Simulation summary

Within r²SCAN, vanadium (V, which isn't a vacancy) on Ga's site in zinc-blende GaAs in F-43m is found to have a distance from the V atom to its nearest neighbour, As (charge 0) of 2.46 Å, a displacement of the V atom from the lattice site (charge 0) of 0.08 Å, a distance from the V atom to its nearest neighbour, As (charge -1) of 2.47 Å and a displacement of the V atom from the lattice site (charge -1) of 0.08 Å.
Mo(NH)(CO)$_2$* dissociation to Mo(NH)(CO)* + CO* on β-Mo$_2$N(001) (Mo/N termination) was studied in RPBE//rev-vdW-DF2, where its activation barrier from the adsorbed reactant equals 0.78 eV.
Within RPBE on rescaled r2SCAN geometries, a free-standing (110) nanofilm (thickness 1.14 nm) of NiSi$_2$ in Fm$\bar{3}$m, No. 225 (6-atomic-layer-thick film) (remark: not checked against measurements) is found to have an excess energy over the bulk crystal (0 K) of 0.137 eV/atom and an excess energy per nominal surface area (0 K) of 0.93 J/m².
Ru$_\text{i}$ in hexagonal GaN (net spin moment: 0 μB for charge +2, 1 μB for charge +1) was studied in HSE06 + one-dimensional multiphonon theory (remark: one charge is never the lowest (negative U); from an extrapolated curve; other routes probably dominate; such values missed their lab check badly, and real capture can be far faster), where its direct multiphonon capture cross-section at 300 K (electron capture at charge +2) equals 1e-14 cm², its direct multiphonon capture cross-section at 150 K (electron capture at charge +2) equals 1.9e-14 cm², its direct multiphonon capture cross-section at 450 K (electron capture at charge +2) equals 7.1e-15 cm², its direct multiphonon capture coefficient at 300 K (electron capture at charge +2) equals 2.7e-07 cm³/s and its activation energy of the capture cross-section near 300 K (electron capture at charge +2) equals -0.02 eV.
Within r2SCAN+rVV10, Hf$_{0.25}$Zr$_{0.75}$O$_2$ with the monoclinic P21/c structure, Sc acceptors on 6.25% of the cation sublattice, O-site vacancies (1.56%) providing charge compensation (σ = 0, single SQS configuration, Zr$_{23}$Hf$_7$Sc$_2$O$_{63}$) is found to have a monoclinic angle of 99.2 degrees and a volume per cation site of 34.82 Å³.
Within optB88-vdW//rev-vdW-DF2, Si$_3$H$_8$* dissociation to SiH$_3$SiHSiH$_3$* and H* on NiSi(010) with mixed Ni/Si termination (indexed with b < a < c) (remark: not checked against measurements; an adsorbate has partly split; the surface itself rearranges; a bond is so stretched that an adsorbate may be little more than its pieces) is found to have a reaction energy (each species adsorbed separately) of -0.78 eV.
MoCl5 adsorbed on a full inhibitor layer of aniline (bound by aniline → C6H6N* + ½ H2; 2.6 per nm²), less one molecule per cell, on Mo(110) (clean surface) (1.54 nm² supercell, gas pressure 10 Pa) was studied in transition-state theory on rev-vdW-DF2//r2SCAN+rVV10 (remark: not checked against measurements; with estimated vibrations), where its log10 of the equilibrium fractional coverage by the intact molecule, ignoring reactions (400 °C) equals 0.0.
Within PBEsol ΔSCF on r2SCAN+rVV10 geometries, an O atom (bonded to H and Si, and to Si of the surface) of intact adsorbed SiMe3(OH) on clean Si(100)-p(2×2) with buckled dimers (coverage = 0.85/nm2) (remark: its lab check passed, but had no case like this; at best metastable, as a reacted form is lower) is found to have a core-level O 1s binding energy (from the vacuum level of the adsorbate-free surface, calibrated to one measured line) of 538.91 eV.